According to PET-OMat-S (machine-learned potential), V2RuSi2 (P4/mbm) has a C44 of 143.5 GPa, a highest Γ-point phonon frequency of the simulation cell of 483.9 cm⁻¹, a ν$_H$ of 0.300, a polycrystalline longitudinal sound velocity of 6.762 km s⁻¹, a speed of sound (shear waves, polycrystal) of 3.615 km s⁻¹ and a Debye temperature (elastic) of 508.0 K. According to PET-MAD-S 1.6 (machine-learned potential), tetragonal Hf4 Mg1 Zn5 (P4/mmm) (remark: doubtful: it relaxed to a cell whose proportions differ from the given one's by over 8%) has a C44 of 64.44 GPa, a ν$_H$ of 0.356, a polycrystalline longitudinal sound velocity of 3.715 km s⁻¹, a speed of sound (shear waves, polycrystal) of 1.754 km s⁻¹ and a Debye temperature (elastic) of 226.1 K. At the EAM (force field) level, TiCo8 (I4/mmm) shows a C44 of 91.82 GPa, a highest Γ-point phonon frequency of the simulation cell of 310.2 cm⁻¹, a ν$_H$ of 0.345, a polycrystalline longitudinal sound velocity of 5.464 km s⁻¹, a speed of sound (shear waves, polycrystal) of 2.656 km s⁻¹ and a Debye temperature (elastic) of 390.1 K. According to EAM (force field), tetragonal Ag1 Co1 Zr4 (P4/mmm) has a C44 of 63.38 GPa, a ν$_H$ of 0.369, a polycrystalline longitudinal sound velocity of 4.484 km s⁻¹, a speed of sound (shear waves, polycrystal) of 2.044 km s⁻¹ and a Debye temperature (elastic) of 253.3 K.